## EuIn30SnAs32 (P-43m)
r2SCAN+rVV10 results
volume per atom: 28.5 Å^3/atom

## MoSeS (Pmma)
r2SCAN results
volume per atom: 20.4 Å^3/atom

## La2AcAl2N3 (I4/mmm)
r2SCAN results
volume per atom: 19.0 Å^3/atom

## TaCo5 (Pmmn)
r2SCAN results
volume per atom: 11.8 Å^3/atom